Simulation summary

crystal & case & functional & remark & number of back bonds broken in the simulation cell \\
\hline
initially bare wurtzite ZnO(10$\bar{1}$0) with 1.5 × 10¹⁴ O cm⁻² each replaced by 2 Br & 1.34 nm² surface cell & r²SCAN+rVV10 & a rebuilt layer, which a real surface needn't reach & 2 \\